Calculated properties

## Si4Ge2CSn (space group P3m1)
rSCAN results
remark: doubtful: it includes the strain energy of another functional's geometry
energy of mixing from Si4Ge3Sn and Si4C3Sn in the P3m1 structure: 256.8 meV/atom

## C3 Ge3 Si8 Sn2 (space group P3m1, trigonal)
r²SCAN results
remark: doubtful: the cell and its end members may not have kept one structure
energy of mixing from Si4Ge3Sn and Si4C3Sn in the P3m1 structure: 113.6 meV/atom